First-principles data

When Pd2SeO (space group Fmmm, orthorhombic) is calculated with LDA, the energy of mixing from PdO and PdSe in the P42/mmc structure is 209.2 meV/atom.